[a mean-field microkinetic model on r2SCAN+rVV10//rev-vdW-DF2 (worse than guessing on published processes)] thermal ALD of Mo5Si3 on Si-terminated Mo5Si3(110) using MoF6, SiCl4 and H2 in sequence, doses: 10 Pa for 2 s then 100 Pa for 10 s then 100 Pa for 10 s, with 5 s purges (remark: this model missed its lab check; saturation is unsure, as dense layers rebuild the surface; no growth of Mo5Si3, with solid MoF3 favoured; that may be false, as this functional puts deposition too far uphill): net Mo growth per cycle at 100 °C = 0.00 atoms/nm², net Si growth per cycle at 100 °C = 0.00 atoms/nm², net Mo growth per cycle at 200 °C = 0.00 atoms/nm², net Si growth per cycle at 200 °C = 0.00 atoms/nm²
[a mean-field microkinetic model on rev-vdW-DF2 (worse than guessing on published processes)] thermal ALD of MoSi2 on Si-terminated hexagonal MoSi2(10-11) from Mo(N(CH3)2)4, then SiCl4, then H2, doses: 10 Pa for 2 s then 100 Pa for 10 s then 100 Pa for 10 s, with 5 s purges (remark: this model missed its lab check; growth from the precursor alone may be false; the model has no sink for the precursor's carbon, so any that stays limits growth; saturation is unsure, as dense layers rebuild the surface; unlimited, CVD-like growth from an endless supply of gas, off the film's composition, with solid Mo2C favoured): net Mo growth per cycle at 200 °C = 3100 atoms/nm², net Si growth per cycle at 200 °C = 0.0089 atoms/nm², net Mo growth per cycle at 300 °C = 100000 atoms/nm², net Si growth per cycle at 300 °C = 0.26 atoms/nm²